*(CH₃)₃CNH₂ → *(CH₃)₃CNH + *H on PF₃*-precovered Mo(110), 3.6 PF₃* nm⁻², 1.12 nm² of surface per periodic cell | rev-vdW-DF2 (remark: this method missed its lab check on clean surfaces' barriers; any barrier to entering the layer is left out) | E_a,app (from the gas-phase reactant): -0.85 eV
elementary step HCHO* → HCO* + H* on EtCp-covered Rh(111) (1.9 EtCp nm⁻²), 1.57 nm² of surface per periodic cell | RPBE//rev-vdW-DF2 (remark: any barrier to entering the layer is left out) | E_a,app (from the gas-phase reactant): 0.07 eV
dissociation of adsorbed HCHO to adsorbed HCO and H on Ru(0001) with 2.5 preadsorbed acetylacetonate ligands per nm², 1.59 nm² cell, acac: acetylacetonate | optB88-vdW//rev-vdW-DF2 (remark: the same calculation in rev-vdW-DF2 missed its lab check on clean surfaces' barriers; any barrier to entering the layer is left out) | E_a,app (from the gas-phase reactant): -0.79 eV
*CH₃CH₂OH → *CH₂CH₂OH + *H on CO*-precovered Ir(111), 7.8 CO* nm⁻², 1.03 nm² of surface per periodic cell | optB88-vdW//rev-vdW-DF2 (remark: the same calculation in rev-vdW-DF2 missed its lab check on clean surfaces' barriers; the barrier may be too high, as the path starts above the reactants' lowest state; the layer rearranges into a higher form than its reference, and a lower one may exist) | E_a,app (from the gas-phase reactant): 0.68 eV | ΔE_TS relative to the clean surface (gas-phase reference for both): 0.77 eV